DFT results

[r2SCAN+rVV10] Cr-doped monoclinic HfO2 (P21/c) with Cr on 12.5% of cation sites and charge-compensating vacancies on 3.12% of O sites, stress-free, one quasi-random Hf28Cr4O62 cell: effective coordination number of chromium = 5.5, average bond length of Cr = 1.997 Å, effective coordination number of hafnium = 6.5, average bond length of Hf = 2.115 Å, effective coordination number of oxygen = 3.3, average bond length of O = 2.102 Å